Task: estimate the LDA result for the (11-20) facet of CuPt-ordered In₀.₅Ga₀.₅P (space group R3m, No. 160) (slab thickness = 4.0 Å) (remark: doubtful: it includes the strain energy of another functional's geometry).
Answer: surface energy γ 0.7 J/m2